Task: estimate the r2SCAN meta-GGA result for CdO2Zn (I-42d).
Answer: energy above hull 56 meV/atom, cohesive energy 3.45 eV/atom and density 6.30 g/cm³

Task: estimate the r2SCAN+rVV10 result for C2H4N4O (P21/c).
Answer: energy above hull 300 meV/atom, cohesive energy 4.38 eV/atom and density 1.61 g/cm³

Task: estimate the r2SCAN meta-GGA result for AlNb5Sb2 (I4/mcm).
Answer: plasma frequency 3.01 eV, rms Fermi velocity 3.80 ×10⁵ m/s, resistivity times mean free path 22.3 ×10⁻¹⁶ Ω m², lowest plasma frequency 2.78 eV, highest plasma frequency 3.41 eV and resistivity times mean free path along best axis 18.2 ×10⁻¹⁶ Ω m²

Task: estimate the r2SCAN meta-GGA result for Co2Ga2Mn2NiPt (P-4m2).
Answer: interband ε2 (3 eV) 15 and interband ε2 (5 eV) 8.0

Q: What does r2SCAN shifted to the HSE06 gap give for GaO5SrTa (C2/c)?
A: The refractive index at long wavelengths is 1.91, the electronic permittivity is 3.65, the refractive index at 589 nm is 1.95, the birefringence at long wavelengths is 0.017, the birefringence at 589 nm is 0.021 and the Abbe number is 37.

Q: What does r2SCAN meta-GGA give for Sc3Sn2 (P4/mbm)?
A: The colour CIELAB (L*) is 73, the colour CIELAB (a*) is 0.00, the colour CIELAB (b*) is 5 and the colour CIELAB (C*) is 5.

Task: estimate the r2SCAN meta-GGA result for Fe17Mn12 (I-43m).
Answer: mean Bader basin volume (Mn) 12.0 Å³ and mean Bader basin volume (Fe) 12.6 Å³

Task: estimate the r2SCAN meta-GGA result for Ga6SnZn2 (P4/mmm).
Answer: states at Fermi level with spin-orbit coupling 0.32 per eV per atom

Q: What does r2SCAN+rVV10 give for Br2Cs2I2Pd (Pmm2)?
A: The mean Bader basin volume (Cs) is 38.8 Å³, the mean Bader basin volume (Pd) is 26.4 Å³, the mean Bader basin volume (I) is 49.8 Å³ and the mean Bader basin volume (Br) is 39.4 Å³.

Q: What does r2SCAN meta-GGA give for Ir2La2Mg (C2/c)?
A: The volume is 23.4 Å³/atom.

Q: What does r2SCAN meta-GGA give for Ir5NiRu4 (P4/mmm)?
A: The resistivity times mean free path along worst axis is 9.33 ×10⁻¹⁶ Ω m² and the spin polarisation of current is -1 %.

Task: estimate the r2SCAN+U result for CrO4Tb (I4122).
Answer: shear modulus 50.4 GPa, Young's modulus 135 GPa, Poisson ratio 0.34, density 5.73 g/cm³, hydrostatic bulk modulus 138 GPa and universal anisotropy index 2.6